* Li₂Mg(CO₃)₂ (R3, No. 146), no spin: HSE calculated lowest direct bandgap 6.74 eV, D_calc 2.51 g/cm3
* TlCl (P213): HSE calculated lowest direct bandgap 3.59 eV; vs expt.: TlCl (Pm-3m): smallest direct gap = 3.42 eV
* Ba₄Sr₂Ta₂O₁₁ (Cm, No. 8): HSE calculated lowest direct bandgap 4.70 eV, D_calc 6.41 g/cm3, ΔE vs. competing phases 15 meV per atom
* NaMgF3 (Pm-3m): GGA-PBEsol calculated lowest direct bandgap 6.44 eV
* Cs₂PtAs₂ (Cmcm, No. 63): HSE calculated lowest direct bandgap 1.78 eV
* Rb₂PdAs₂ (Cmcm, No. 63): GGA-PBE calculated lowest direct bandgap 0.75 eV
* Hg₃AsS₄F (P6₃mc, No. 186): r²SCAN calculated lowest direct bandgap 2.14 eV, calculated SOC-corrected band gap 1.69 eV
* delafossite AgLuO₂ (R3̄m, No. 166): HSE calculated lowest direct bandgap 4.38 eV
* YAgSe₂ (P3̄m1, No. 164): HSEsol calculated lowest direct bandgap 2.20 eV, D_calc 6.33 g/cm3, ΔE vs. competing phases 30 meV per atom; vs expt.: YAgSe2 (orthorhombic, AgErSe2 type, P212121): density = 5.79 g/cm³ (X-ray density)
* anatase HfO₂: r²SCANh calculated lowest direct bandgap 6.19 eV, D_calc 8.35 g/cm3; vs expt.: HfO2 (phase not stated): smallest direct gap = 5.9 eV; HfO2 (tetragonal, P42/nmc): density = 10.1 g/cm³
* BeMnO2 (Pna21): HSE calculated lowest direct bandgap 4.27 eV, D_calc 4.20 g/cm3
* Rb₅AgO₂(CO₃) (Pmm2, No. 25): HSE calculated lowest direct bandgap 2.45 eV
* RbFeMo₂O₈ (P3̄m1, No. 164): r²SCAN+U calculated lowest direct bandgap 2.94 eV
* Ruddlesden–Popper Sr₃Ti₂O₇: r²SCANh calculated lowest direct bandgap 3.49 eV, D_calc 5.08 g/cm3, ΔE vs. competing phases -2 meV per atom
* Ba₃HgTa₂O₉ (P3̄c1, No. 165): r²SCANh calculated lowest direct bandgap 4.65 eV, calculated SOC-corrected band gap 4.42 eV, D_calc 8.40 g/cm3, ΔE vs. competing phases 17 meV per atom
* TcO₂ (P2₁/c, No. 14): r²SCAN+rVV10 calculated lowest direct bandgap 0.52 eV